Relaxed structures from a DFT study of W substituting for Ru at the coincidence interface of RuAl(110) with Ti-terminated TiN(111)

They can include metastable forms and reference structures, such as a clean host or a free molecule. Learned potentials proposed many of the starting structures, and made any amorphous part.

A periodic cell (Al78N63Ru77Ti84W), relaxed in r2SCAN with the first 68 atoms held:
303
Lattice="-2.9827 8.4365 0 -17.8964 -4.2182 0 0.049 0.2962 22.4024" pbc="T T T"
N -12.57 -0.913 18.349
N -15.535 -0.338 18.343
N -14.607 4.693 18.337
N -14.542 -3.151 18.364
N -17.485 -2.55 18.403
N -9.612 -1.518 18.416
N -18.515 0.248 18.357
N -7.617 0.705 18.439
N -10.617 1.309 18.4
N -13.598 1.882 18.378
N -16.556 2.457 18.387
N -19.497 3.048 18.406
N -8.658 3.514 18.415
N -11.647 4.104 18.364
N -3.623 5.074 18.389
N -6.622 5.694 18.447
N -4.571 7.875 18.431
N -4.587 0.071 18.464
N -2.596 2.283 18.455
N -5.631 2.909 18.454
N -9.627 6.313 18.472
Ti -12.896 -2.577 19.523
Ti -15.791 -1.997 19.533
Ti -11.995 2.434 19.497
Ti -0.883 2.808 19.515
Ti -14.958 3.036 19.514
Ti -12.997 5.222 19.54
Ti -4.922 6.165 19.546
Ti -7.98 -0.923 19.558
Ti -10.929 -0.317 19.562
Ti -13.887 0.222 19.587
Ti -2.849 0.608 19.623
Ti -16.855 0.752 19.596
Ti -5.904 1.201 19.615
Ti -8.972 1.828 19.593
Ti -3.946 3.429 19.582
Ti -17.883 3.623 19.553
Ti -7.011 4.033 19.61
Ti -10.038 4.619 19.611
Ti -1.94 5.539 19.564
Ti -7.95 6.827 19.589
Ti -2.895 8.449 19.572
Ru -15.34 4.634 21.64
Ru -18.453 4.808 21.649
Ru -12.335 0.42 21.672
Ru -9.36 0.365 21.673
Ru -15.378 0.53 21.69
Ru -18.414 0.641 21.697
Ru -0.652 0.641 21.748
Ru -12.19 4.625 21.726
Ru -3.452 4.836 21.716
Ru -6.486 0.363 21.788
Ru -9.165 4.659 21.817
Ru -6.302 4.822 21.774
Al -10.859 -1.746 21.929
Al -13.932 -1.593 21.899
Al -17.003 -1.483 21.92
Ru -3.638 0.549 21.852
Al -13.752 2.548 21.922
Al -10.732 2.527 21.921
Al -16.845 2.63 21.941
Al -7.798 2.546 21.99
Al -4.996 2.647 22.024
Al -2.088 2.718 21.974
Al -19.919 2.755 21.967
Al -10.791 6.669 22.092
Al -4.99 6.977 22.1
Al -7.888 6.814 22.215
Al -16.958 -3.95 1.532
Ru -15.453 -1.877 1.53
Ru -12.427 -1.932 1.527
Al -13.899 0.191 1.483
Al -10.919 0.155 1.502
Al -16.966 0.253 1.471
Ru -15.403 2.315 1.538
Al -16.914 4.439 1.499
Al -13.889 4.384 1.521
Al -2.034 4.487 1.542
Ru -9.429 -1.965 1.599
Ru -18.451 -1.842 1.584
Al -7.933 0.172 1.558
Al -2.051 0.27 1.619
Ru -12.386 2.274 1.556
Ru -9.414 2.281 1.597
Ru -6.46 2.316 1.644
Ru -18.432 2.368 1.557
Ru -3.513 2.357 1.633
Al -10.894 4.368 1.613
Al -4.966 4.455 1.618
Ru -3.511 6.601 1.638
Al -5.016 0.22 1.677
Al -7.904 4.407 1.664
Ru -9.437 6.493 1.73
Ru -6.461 6.569 1.74
Ru -15.48 0.214 3.533
Al -13.929 -1.9 3.641
Ru -18.428 0.229 3.643
Ru -12.424 0.198 3.627
Ru -9.384 0.193 3.596
Ru -18.41 4.446 3.629
Ru -15.412 4.44 3.647
Al -16.938 -1.898 3.676
Al -10.936 -1.913 3.684
Ru -6.475 0.205 3.743
Ru -0.523 0.229 3.688
Al -19.896 2.343 3.721
Al -16.929 2.345 3.663
Al -13.924 2.311 3.656
Al -10.926 2.308 3.704
Al -2.014 2.334 3.742
Ru -12.438 4.386 3.701
Ru -9.439 4.409 3.733
Ru -6.448 4.44 3.747
Ru -3.489 4.449 3.708
Ru -3.497 0.225 3.754
Al -7.941 2.328 3.763
Al -4.981 2.328 3.781
Al -10.947 6.501 3.779
Al -7.961 6.536 3.837
Al -4.967 6.553 3.808
Al -14.124 0.208 5.512
Al -10.74 0.22 5.552
Al -16.929 0.204 5.707
Al -16.916 4.437 5.737
Ru -18.4 -1.917 5.816
Ru -15.425 -1.923 5.753
Ru -9.456 -1.903 5.835
Al -7.96 0.225 5.835
Al -1.987 0.206 5.835
Ru -18.407 2.306 5.804
Ru -15.435 2.341 5.763
Ru -9.45 2.351 5.849
Al -19.891 4.415 5.764
Al -13.937 4.44 5.776
Al -10.96 4.427 5.812
Al -7.962 4.445 5.846
Al -1.994 4.414 5.794
Ru -12.429 -1.706 5.924
Al -4.987 0.217 5.873
Ru -12.449 2.156 5.936
Ru -6.472 2.332 5.893
Ru -3.486 2.311 5.883
Al -4.971 4.426 5.853
Ru -6.463 6.545 5.906
Ru -3.474 6.523 5.867
Ru -9.468 6.555 5.899
W -12.422 0.247 7.521
Ru -15.351 0.193 7.779
Al -14.003 -1.992 7.882
Al -16.866 -1.949 7.886
Ru -18.366 0.15 7.877
Ru -0.468 0.153 7.926
Ru -9.589 0.271 7.909
Al -16.926 2.293 7.888
Al -14.078 2.432 7.92
Ru -18.407 4.369 7.882
Ru -12.457 4.432 7.927
Ru -15.45 4.474 7.877
Al -10.855 -1.968 7.971
Ru -3.46 0.201 7.982
Ru -6.506 0.251 7.993
Al -19.87 2.25 7.971
Al -4.98 2.313 8.026
Al -1.947 2.269 7.979
Al -8 2.368 8.006
Al -10.901 2.479 7.981
Ru -6.489 4.446 7.97
Ru -3.467 4.383 7.954
Ru -9.476 4.514 7.959
Al -4.955 6.506 8.009
Al -10.987 6.6 8.005
Al -7.969 6.585 8.021
Al -13.944 0.245 9.73
Al -16.842 0.079 9.808
Al -11.054 0.402 9.881
Al -19.765 4.324 9.949
Al -1.921 4.292 9.947
Al -16.869 4.397 9.897
Al -14.051 4.502 9.947
Al -1.85 0.098 9.999
Al -4.926 0.208 10.018
Al -8.022 0.354 9.981
Al -5.004 4.415 9.976
Al -11.088 4.533 10.003
Al -8.075 4.514 9.998
Ru -15.231 -1.932 10.086
Ru -12.382 -1.726 10.087
Ru -15.543 2.238 10.143
Ru -12.663 2.383 10.101
Ru -18.202 -2.023 10.166
Ru -18.392 2.208 10.198
Ru -9.628 2.435 10.206
Ru -3.43 6.4 10.222
Ru -6.46 6.524 10.228
Ru -9.505 6.64 10.244
Ru -9.497 -1.762 10.253
Ru -3.388 2.242 10.268
Ru -6.507 2.406 10.274
Ti -12.944 -2.584 12.284
Ti -16.005 -1.991 12.311
Ti -13.886 0.229 12.337
Ti -11.796 2.434 12.312
Ti -1.045 2.824 12.343
Ti -14.822 3.022 12.314
Ti -17.891 3.625 12.337
Ti -12.858 5.224 12.333
Ti -2.001 5.734 12.349
Ti -4.982 6.302 12.321
Ti -7.948 6.832 12.331
Ti -7.917 -1.067 12.358
Ti -10.861 -0.463 12.378
Ti -3.063 0.615 12.384
Ti -16.916 0.887 12.368
Ti -5.956 1.195 12.394
Ti -8.835 1.826 12.392
Ti -3.954 3.431 12.362
Ti -6.879 4.017 12.405
Ti -9.839 4.618 12.425
Ti -3.06 8.464 12.406
N -11.236 -2.091 13.477
N -14.262 -1.457 13.453
N -17.267 -0.82 13.487
N -9.237 0.133 13.508
N -12.207 0.74 13.45
N -1.37 1.169 13.515
N -15.214 1.359 13.472
N -18.214 1.979 13.526
N -13.177 3.537 13.502
N -2.339 4.007 13.509
N -16.203 4.148 13.46
N -5.28 4.596 13.529
N -19.241 4.77 13.464
N -8.236 5.171 13.54
N -11.215 5.744 13.521
N -6.281 -0.47 13.569
N -4.311 1.769 13.552
N -7.226 2.361 13.582
N -10.188 2.949 13.556
N -3.322 6.806 13.56
N -6.302 7.392 13.574
Ti -14.585 -3.136 14.644
Ti -17.565 -2.522 14.691
Ti -9.569 -1.547 14.705
Ti -12.571 -0.936 14.677
Ti -15.571 -0.322 14.672
Ti -18.567 0.3 14.702
Ti -7.612 0.674 14.748
Ti -10.568 1.274 14.699
Ti -13.54 1.861 14.662
Ti -2.643 2.296 14.722
Ti -16.532 2.488 14.677
Ti -19.523 3.114 14.709
Ti -11.562 4.091 14.73
Ti -14.567 4.701 14.679
Ti -3.64 5.133 14.718
Ti -6.614 5.709 14.727
Ti -9.573 6.295 14.736
Ti -4.632 7.93 14.75
Ti -4.64 0.084 14.772
Ti -5.605 2.892 14.761
Ti -8.57 3.497 14.77
N -12.905 -2.607 15.909
N -15.882 -2.006 15.924
N -10.92 -0.393 15.938
N -13.901 0.205 15.912
N -16.88 0.806 15.928
N -11.911 2.413 15.937
N -14.894 3.012 15.917
N -17.873 3.624 15.932
N -12.908 5.234 15.939
N -7.931 -0.991 15.984
N -2.97 0.623 15.994
N -5.947 1.225 16.009
N -8.926 1.82 15.982
N -0.977 2.822 15.956
N -3.963 3.43 15.984
N -6.941 4.042 16.002
N -9.924 4.641 15.984
N -1.97 5.636 15.958
N -4.956 6.248 15.989
N -7.933 6.849 16.008
N -2.964 8.45 15.962
Ti -14.213 -1.467 17.145
Ti -11.24 -2.058 17.174
Ti -17.205 -0.876 17.169
Ti -6.281 -0.45 17.242
Ti -9.28 0.164 17.217
Ti -12.26 0.758 17.185
Ti -1.291 1.14 17.229
Ti -15.222 1.345 17.191
Ti -18.197 1.921 17.199
Ti -7.27 2.355 17.243
Ti -10.271 2.962 17.192
Ti -13.265 3.556 17.151
Ti -2.312 3.941 17.208
Ti -16.231 4.162 17.156
Ti -5.303 4.565 17.238
Ti -19.194 4.758 17.195
Ti -11.268 5.78 17.224
Ti -3.269 6.755 17.214
Ti -6.265 7.377 17.247
Ti -4.267 1.754 17.273
Ti -8.295 5.193 17.26

A periodic cell (Al78N63Ru77Ti84W), relaxed in r2SCAN with the first 68 atoms held:
303
Lattice="-2.9827 8.4365 0 -17.8964 -4.2182 0 0.049 0.2962 22.4024" pbc="T T T"
N -12.57 -0.913 18.349
N -15.535 -0.338 18.343
N -14.607 4.693 18.337
N -14.542 -3.151 18.364
N -17.485 -2.55 18.403
N -9.612 -1.518 18.416
N -18.515 0.248 18.357
N -7.617 0.705 18.439
N -10.617 1.309 18.4
N -13.598 1.882 18.378
N -16.556 2.457 18.387
N -19.497 3.048 18.406
N -8.658 3.514 18.415
N -11.647 4.104 18.364
N -3.623 5.074 18.389
N -6.622 5.694 18.447
N -4.571 7.875 18.431
N -4.587 0.071 18.464
N -2.596 2.283 18.455
N -5.631 2.909 18.454
N -9.627 6.313 18.472
Ti -12.896 -2.577 19.523
Ti -15.791 -1.997 19.533
Ti -11.995 2.434 19.497
Ti -0.883 2.808 19.515
Ti -14.958 3.036 19.514
Ti -12.997 5.222 19.54
Ti -4.922 6.165 19.546
Ti -7.98 -0.923 19.558
Ti -10.929 -0.317 19.562
Ti -13.887 0.222 19.587
Ti -2.849 0.608 19.623
Ti -16.855 0.752 19.596
Ti -5.904 1.201 19.615
Ti -8.972 1.828 19.593
Ti -3.946 3.429 19.582
Ti -17.883 3.623 19.553
Ti -7.011 4.033 19.61
Ti -10.038 4.619 19.611
Ti -1.94 5.539 19.564
Ti -7.95 6.827 19.589
Ti -2.895 8.449 19.572
Ru -15.34 4.634 21.64
Ru -18.453 4.808 21.649
Ru -12.335 0.42 21.672
Ru -9.36 0.365 21.673
Ru -15.378 0.53 21.69
Ru -18.414 0.641 21.697
Ru -0.652 0.641 21.748
Ru -12.19 4.625 21.726
Ru -3.452 4.836 21.716
Ru -6.486 0.363 21.788
Ru -9.165 4.659 21.817
Ru -6.302 4.822 21.774
Al -10.859 -1.746 21.929
Al -13.932 -1.593 21.899
Al -17.003 -1.483 21.92
Ru -3.638 0.549 21.852
Al -13.752 2.548 21.922
Al -10.732 2.527 21.921
Al -16.845 2.63 21.941
Al -7.798 2.546 21.99
Al -4.996 2.647 22.024
Al -2.088 2.718 21.974
Al -19.919 2.755 21.967
Al -10.791 6.669 22.092
Al -4.99 6.977 22.1
Al -7.888 6.814 22.215
Al -16.956 -3.954 1.535
Ru -15.446 -1.882 1.527
Ru -12.425 -1.939 1.524
Al -16.939 0.243 1.505
Al -13.909 0.186 1.488
Al -10.91 0.154 1.504
Ru -15.4 2.306 1.54
Al -16.92 4.432 1.487
Al -13.89 4.378 1.503
Al -2.034 4.481 1.546
Ru -9.429 -1.964 1.6
Ru -18.446 -1.844 1.583
Al -7.956 0.175 1.6
Al -2.048 0.267 1.628
Ru -12.386 2.27 1.553
Ru -9.419 2.277 1.591
Ru -6.463 2.312 1.641
Ru -18.429 2.36 1.561
Ru -3.512 2.353 1.628
Al -10.887 4.364 1.595
Al -4.968 4.451 1.628
Ru -3.51 6.598 1.64
Al -5.015 0.219 1.679
Al -7.901 4.405 1.664
Ru -9.44 6.492 1.735
Ru -6.46 6.565 1.74
Al -13.926 -1.911 3.638
Ru -18.421 0.219 3.646
Ru -15.421 0.206 3.6
Ru -12.422 0.189 3.61
Ru -18.406 4.43 3.633
Ru -15.417 4.413 3.616
Al -16.91 -1.896 3.657
Al -10.94 -1.922 3.678
Ru -9.449 0.186 3.667
Ru -6.477 0.201 3.744
Ru -0.511 0.224 3.696
Al -19.899 2.327 3.729
Al -16.92 2.316 3.658
Al -13.918 2.303 3.653
Al -10.928 2.302 3.7
Al -7.972 2.31 3.733
Al -2.015 2.328 3.733
Ru -12.43 4.401 3.662
Ru -9.446 4.414 3.728
Ru -3.489 4.44 3.716
Ru -3.495 0.22 3.761
Al -4.978 2.325 3.77
Ru -6.46 4.433 3.757
Al -10.957 6.522 3.777
Al -7.955 6.539 3.843
Al -4.968 6.547 3.82
Al -16.914 0.191 5.697
Al -13.931 0.2 5.67
Al -10.935 0.216 5.725
Al -16.909 4.41 5.734
Al -13.937 4.424 5.744
Ru -18.367 -1.929 5.782
Ru -15.407 -1.924 5.751
Ru -12.429 -1.903 5.761
Ru -9.469 -1.894 5.831
Al -7.98 0.213 5.816
Ru -18.398 2.289 5.805
Ru -15.429 2.307 5.755
Ru -12.447 2.325 5.772
Ru -9.462 2.337 5.836
Ru -6.514 2.329 5.843
Al -19.876 4.398 5.779
Al -10.961 4.437 5.804
Al -1.997 4.4 5.806
Al -4.979 0.221 5.884
Al -1.988 0.202 5.853
Ru -3.484 2.299 5.872
Al -4.971 4.423 5.861
Al -7.983 4.451 5.852
Ru -3.473 6.507 5.886
Ru -9.471 6.554 5.897
Ru -6.468 6.562 5.934
Al -13.89 -1.924 7.831
Ru -15.423 0.167 7.77
Ru -12.448 0.241 7.769
Al -13.985 2.328 7.845
Al -16.852 -1.97 7.88
Al -10.947 -1.873 7.905
Ru -0.468 0.139 7.937
Ru -18.351 0.164 7.873
Ru -9.477 0.265 7.899
Al -16.905 2.296 7.888
Al -1.842 2.305 7.869
Al -11.005 2.37 7.904
Al -5.099 2.352 7.886
Ru -18.379 4.378 7.884
Ru -15.422 4.427 7.864
Ru -12.479 4.453 7.903
Ru -6.502 0.233 7.971
Al -19.863 2.242 7.973
Al -8.004 2.364 7.999
Ru -3.468 4.328 8.012
Ru -9.507 4.464 7.962
Ru -6.511 4.463 7.966
Al -4.954 6.504 8.019
Al -10.992 6.572 7.992
Al -7.988 6.574 8.021
Ru -3.452 0.337 8.157
Al -13.946 0.206 9.695
Al -16.829 0.048 9.825
Al -11.049 0.354 9.809
Al -16.833 4.382 9.891
Al -14.033 4.48 9.92
Al -8.007 0.342 9.978
Al -19.743 4.299 9.952
Al -1.862 4.279 9.96
Al -11.132 4.475 9.992
Al -8.071 4.465 9.996
Al -5.061 4.452 9.992
Ru -15.214 -1.963 10.063
Ru -12.369 -1.777 10.117
Al -1.736 0.009 10.084
Al -5.122 0.078 10.06
W -3.482 2.117 10.085
Ru -15.524 2.207 10.143
Ru -12.672 2.358 10.092
Ru -18.204 -2.049 10.157
Ru -9.502 -1.77 10.235
Ru -18.368 2.198 10.19
Ru -9.651 2.394 10.178
Ru -3.41 6.345 10.228
Ru -9.548 6.539 10.239
Ru -6.476 6.537 10.231
Ru -6.439 2.391 10.252
Ti -12.953 -2.58 12.3
Ti -16.003 -1.986 12.294
Ti -13.89 0.232 12.321
Ti -11.799 2.436 12.303
Ti -1.064 2.821 12.331
Ti -14.826 3.023 12.304
Ti -17.897 3.631 12.336
Ti -12.865 5.231 12.318
Ti -1.997 5.732 12.349
Ti -4.984 6.305 12.336
Ti -7.916 -1.065 12.355
Ti -10.868 -0.453 12.353
Ti -3.071 0.627 12.376
Ti -16.917 0.892 12.369
Ti -5.934 1.217 12.408
Ti -8.837 1.839 12.372
Ti -3.948 3.446 12.368
Ti -6.877 4.029 12.415
Ti -9.843 4.621 12.409
Ti -7.949 6.825 12.352
Ti -3.049 8.468 12.42
N -12.21 0.743 13.44
N -16.257 -3.659 13.466
N -11.237 -2.083 13.472
N -14.268 -1.449 13.451
N -17.269 -0.819 13.483
N -9.237 0.139 13.495
N -1.365 1.172 13.516
N -15.215 1.364 13.468
N -18.215 1.983 13.527
N -10.19 2.951 13.548
N -13.179 3.542 13.496
N -2.33 4.013 13.523
N -16.207 4.149 13.458
N -5.283 4.6 13.533
N -8.238 5.171 13.542
N -11.219 5.748 13.512
N -6.282 -0.463 13.564
N -4.304 1.779 13.57
N -7.229 2.366 13.578
N -3.321 6.806 13.562
N -6.302 7.39 13.575
Ti -14.59 -3.134 14.644
Ti -17.558 -2.515 14.692
Ti -9.574 -1.542 14.698
Ti -12.572 -0.929 14.672
Ti -15.568 -0.317 14.67
Ti -18.565 0.3 14.697
Ti -7.61 0.679 14.743
Ti -10.566 1.275 14.689
Ti -13.542 1.863 14.655
Ti -2.641 2.297 14.728
Ti -16.533 2.493 14.677
Ti -19.525 3.117 14.715
Ti -11.565 4.095 14.722
Ti -14.565 4.701 14.671
Ti -3.64 5.13 14.713
Ti -6.617 5.712 14.738
Ti -9.577 6.297 14.733
Ti -4.638 7.932 14.748
Ti -4.634 0.085 14.768
Ti -5.602 2.899 14.762
Ti -8.573 3.501 14.765
N -12.905 -2.605 15.906
N -15.882 -2.002 15.924
N -10.921 -0.39 15.933
N -13.901 0.208 15.909
N -16.88 0.808 15.927
N -11.911 2.415 15.932
N -14.893 3.015 15.915
N -17.873 3.626 15.933
N -12.909 5.236 15.934
N -7.933 -0.989 15.979
N -2.969 0.625 15.996
N -5.947 1.226 16.009
N -8.928 1.821 15.977
N -0.976 2.824 15.956
N -3.961 3.432 15.985
N -6.942 4.041 16.003
N -9.926 4.642 15.981
N -1.969 5.638 15.959
N -4.955 6.249 15.991
N -7.935 6.851 16.009
N -2.964 8.453 15.962
Ti -14.214 -1.465 17.143
Ti -13.265 3.558 17.149
Ti -11.239 -2.057 17.171
Ti -17.206 -0.875 17.167
Ti -6.282 -0.45 17.244
Ti -9.281 0.164 17.214
Ti -12.26 0.759 17.181
Ti -1.289 1.139 17.229
Ti -15.222 1.346 17.189
Ti -18.195 1.923 17.202
Ti -7.272 2.356 17.243
Ti -10.273 2.962 17.189
Ti -2.311 3.943 17.209
Ti -16.23 4.163 17.154
Ti -5.302 4.566 17.239
Ti -19.192 4.759 17.196
Ti -11.269 5.781 17.223
Ti -3.269 6.756 17.218
Ti -6.265 7.379 17.248
Ti -4.268 1.754 17.272
Ti -8.296 5.193 17.26

A periodic cell (Al78N63Ru77Ti84W), relaxed in r2SCAN with the first 68 atoms held:
303
Lattice="-2.9827 8.4365 0 -17.8964 -4.2182 0 0.049 0.2962 22.4024" pbc="T T T"
N -12.57 -0.913 18.349
N -15.535 -0.338 18.343
N -14.607 4.693 18.337
N -14.542 -3.151 18.364
N -17.485 -2.55 18.403
N -9.612 -1.518 18.416
N -18.515 0.248 18.357
N -7.617 0.705 18.439
N -10.617 1.309 18.4
N -13.598 1.882 18.378
N -16.556 2.457 18.387
N -19.497 3.048 18.406
N -8.658 3.514 18.415
N -11.647 4.104 18.364
N -3.623 5.074 18.389
N -6.622 5.694 18.447
N -4.571 7.875 18.431
N -4.587 0.071 18.464
N -2.596 2.283 18.455
N -5.631 2.909 18.454
N -9.627 6.313 18.472
Ti -12.896 -2.577 19.523
Ti -15.791 -1.997 19.533
Ti -11.995 2.434 19.497
Ti -0.883 2.808 19.515
Ti -14.958 3.036 19.514
Ti -12.997 5.222 19.54
Ti -4.922 6.165 19.546
Ti -7.98 -0.923 19.558
Ti -10.929 -0.317 19.562
Ti -13.887 0.222 19.587
Ti -2.849 0.608 19.623
Ti -16.855 0.752 19.596
Ti -5.904 1.201 19.615
Ti -8.972 1.828 19.593
Ti -3.946 3.429 19.582
Ti -17.883 3.623 19.553
Ti -7.011 4.033 19.61
Ti -10.038 4.619 19.611
Ti -1.94 5.539 19.564
Ti -7.95 6.827 19.589
Ti -2.895 8.449 19.572
Ru -15.34 4.634 21.64
Ru -18.453 4.808 21.649
Ru -12.335 0.42 21.672
Ru -9.36 0.365 21.673
Ru -15.378 0.53 21.69
Ru -18.414 0.641 21.697
Ru -0.652 0.641 21.748
Ru -12.19 4.625 21.726
Ru -3.452 4.836 21.716
Ru -6.486 0.363 21.788
Ru -9.165 4.659 21.817
Ru -6.302 4.822 21.774
Al -10.859 -1.746 21.929
Al -13.932 -1.593 21.899
Al -17.003 -1.483 21.92
Ru -3.638 0.549 21.852
Al -13.752 2.548 21.922
Al -10.732 2.527 21.921
Al -16.845 2.63 21.941
Al -7.798 2.546 21.99
Al -4.996 2.647 22.024
Al -2.088 2.718 21.974
Al -19.919 2.755 21.967
Al -10.791 6.669 22.092
Al -4.99 6.977 22.1
Al -7.888 6.814 22.215
Al -16.956 -3.957 1.543
Ru -15.444 -1.885 1.53
Ru -12.424 -1.936 1.526
Al -16.908 0.243 1.472
Al -13.909 0.186 1.489
Al -10.911 0.153 1.505
Ru -15.393 2.312 1.539
Al -16.917 4.434 1.489
Al -13.887 4.381 1.5
Al -2.042 4.482 1.538
Ru -9.429 -1.964 1.601
Ru -18.439 -1.847 1.584
Al -7.956 0.174 1.601
Al -2.046 0.267 1.64
Ru -12.385 2.271 1.556
Ru -9.421 2.273 1.597
Ru -6.467 2.31 1.641
Ru -18.42 2.36 1.558
Ru -3.51 2.356 1.633
Al -10.887 4.365 1.596
Al -7.925 4.404 1.627
Al -4.961 4.455 1.614
Ru -3.507 6.599 1.639
Al -5.009 0.222 1.689
Ru -9.445 6.495 1.73
Ru -6.463 6.574 1.738
Al -13.928 -1.911 3.645
Ru -18.363 0.22 3.573
Ru -15.415 0.205 3.601
Ru -12.422 0.193 3.612
Ru -18.402 4.427 3.633
Ru -15.406 4.421 3.615
Al -16.908 -1.912 3.683
Al -10.937 -1.915 3.68
Ru -9.451 0.189 3.669
Ru -6.481 0.209 3.745
Ru -0.51 0.21 3.721
Al -19.89 2.327 3.72
Al -16.902 2.329 3.658
Al -13.917 2.305 3.66
Al -10.928 2.304 3.706
Al -2.005 2.328 3.739
Ru -12.43 4.404 3.664
Ru -9.449 4.413 3.728
Ru -6.51 4.434 3.681
Ru -3.493 4.443 3.719
Ru -3.49 0.248 3.787
Al -7.965 2.304 3.759
Al -4.986 2.33 3.78
Al -10.954 6.526 3.779
Al -7.968 6.559 3.835
Al -4.967 6.553 3.813
Al -1.798 4.409 5.594
Al -16.91 0.189 5.702
Al -13.936 0.206 5.679
Al -10.935 0.223 5.729
Al -16.897 4.424 5.73
Al -5.168 4.428 5.679
Ru -18.391 -1.944 5.826
Ru -15.407 -1.918 5.762
Ru -12.424 -1.892 5.762
Ru -9.467 -1.888 5.833
Al -7.977 0.218 5.821
Ru -18.388 2.311 5.801
Ru -15.429 2.313 5.76
Ru -12.446 2.332 5.779
Ru -9.46 2.34 5.844
Al -19.873 4.397 5.784
Al -13.933 4.43 5.751
Al -10.958 4.442 5.808
Al -4.986 0.232 5.879
Al -1.985 0.198 5.862
Ru -6.485 2.313 5.894
Al -7.978 4.442 5.852
Ru -9.47 6.552 5.897
Ru -6.473 6.561 5.9
Ru -3.468 6.322 6.04
Ru -3.484 2.498 6.057
W -3.445 4.405 7.682
Al -13.876 -1.891 7.835
Ru -15.447 0.181 7.782
Ru -12.447 0.257 7.777
Al -13.989 2.338 7.85
Al -16.862 -1.957 7.892
Al -10.947 -1.866 7.91
Ru -18.482 0.144 7.887
Ru -0.441 0.112 7.936
Ru -9.48 0.268 7.903
Al -16.913 2.293 7.893
Al -10.998 2.381 7.912
Ru -18.345 4.426 7.892
Ru -15.419 4.438 7.869
Ru -12.472 4.461 7.912
Ru -6.512 0.205 7.992
Ru -3.486 0.227 7.996
Al -19.735 2.366 8.018
Al -7.998 2.364 8.006
Ru -6.404 4.434 7.969
Ru -9.485 4.469 7.96
Al -10.992 6.566 8
Al -7.976 6.552 8.019
Al -5.083 2.229 8.094
Al -1.854 2.157 8.052
Al -5.065 6.6 8.055
Al -13.95 0.232 9.699
Al -16.866 0.072 9.809
Al -11.045 0.373 9.818
Al -16.825 4.406 9.903
Al -14.035 4.494 9.925
Al -1.836 0.077 10.017
Al -4.95 0.187 10.033
Al -8.018 0.34 9.987
Al -19.732 4.335 9.958
Al -1.908 4.269 10.01
Al -5.024 4.401 10.018
Al -11.107 4.507 9.993
Al -8.072 4.488 9.988
Ru -15.214 -1.93 10.064
Ru -12.365 -1.755 10.127
Ru -15.537 2.219 10.146
Ru -12.672 2.38 10.097
Ru -18.193 -2.041 10.179
Ru -9.497 -1.766 10.242
Ru -18.384 2.213 10.217
Ru -9.648 2.414 10.187
Ru -3.428 6.349 10.167
Ru -6.472 6.518 10.233
Ru -9.509 6.604 10.249
Ru -3.393 2.232 10.261
Ru -6.526 2.393 10.285
Ti -12.95 -2.58 12.304
Ti -16.003 -1.989 12.296
Ti -13.885 0.231 12.325
Ti -11.798 2.438 12.304
Ti -14.825 3.023 12.307
Ti -17.892 3.633 12.342
Ti -12.865 5.228 12.322
Ti -4.98 6.303 12.324
Ti -7.953 6.837 12.34
Ti -7.923 -1.065 12.357
Ti -10.871 -0.455 12.356
Ti -3.063 0.618 12.38
Ti -16.913 0.889 12.368
Ti -5.955 1.202 12.409
Ti -8.838 1.837 12.378
Ti -1.04 2.826 12.365
Ti -3.949 3.444 12.372
Ti -6.88 4.028 12.413
Ti -9.843 4.623 12.415
Ti -1.994 5.733 12.365
Ti -3.056 8.468 12.409
N -12.209 0.743 13.443
N -16.259 -3.662 13.467
N -11.236 -2.084 13.476
N -14.267 -1.449 13.453
N -17.263 -0.819 13.49
N -9.241 0.138 13.5
N -1.369 1.169 13.518
N -15.214 1.362 13.469
N -18.211 1.982 13.53
N -13.179 3.541 13.499
N -2.335 4.01 13.52
N -16.204 4.148 13.464
N -5.281 4.601 13.534
N -8.241 5.176 13.541
N -11.219 5.747 13.516
N -6.285 -0.467 13.57
N -4.309 1.775 13.555
N -7.229 2.366 13.583
N -10.189 2.953 13.551
N -3.323 6.808 13.555
N -6.3 7.396 13.574
Ti -14.587 -3.134 14.647
Ti -17.56 -2.521 14.694
Ti -9.574 -1.543 14.701
Ti -12.572 -0.929 14.675
Ti -15.571 -0.321 14.67
Ti -18.566 0.303 14.709
Ti -7.613 0.678 14.746
Ti -10.568 1.275 14.691
Ti -13.54 1.863 14.657
Ti -2.643 2.298 14.725
Ti -16.532 2.492 14.679
Ti -19.525 3.114 14.711
Ti -11.565 4.094 14.725
Ti -14.565 4.701 14.674
Ti -3.639 5.135 14.72
Ti -6.614 5.711 14.729
Ti -9.578 6.298 14.736
Ti -4.641 0.087 14.775
Ti -5.606 2.897 14.765
Ti -8.571 3.5 14.768
Ti -4.631 7.932 14.751
N -12.905 -2.605 15.908
N -15.881 -2.003 15.925
N -10.921 -0.39 15.935
N -13.901 0.207 15.91
N -16.879 0.808 15.929
N -11.911 2.415 15.934
N -14.893 3.014 15.916
N -17.872 3.626 15.934
N -12.909 5.236 15.937
N -7.934 -0.989 15.982
N -2.971 0.624 15.995
N -5.948 1.226 16.01
N -8.929 1.821 15.98
N -0.976 2.823 15.958
N -3.963 3.432 15.986
N -6.943 4.044 16.002
N -9.926 4.642 15.982
N -1.969 5.639 15.961
N -4.957 6.25 15.991
N -7.934 6.85 16.007
N -2.964 8.451 15.963
Ti -14.212 -1.465 17.146
Ti -13.266 3.557 17.15
Ti -11.24 -2.057 17.171
Ti -17.205 -0.875 17.17
Ti -6.282 -0.449 17.242
Ti -9.281 0.164 17.215
Ti -12.26 0.759 17.183
Ti -1.291 1.14 17.23
Ti -15.221 1.345 17.19
Ti -18.196 1.923 17.199
Ti -7.27 2.356 17.242
Ti -10.272 2.963 17.191
Ti -2.312 3.942 17.21
Ti -16.23 4.163 17.156
Ti -5.304 4.566 17.239
Ti -19.193 4.759 17.195
Ti -11.268 5.781 17.224
Ti -3.269 6.755 17.215
Ti -6.265 7.378 17.248
Ti -4.268 1.754 17.273
Ti -8.296 5.194 17.26
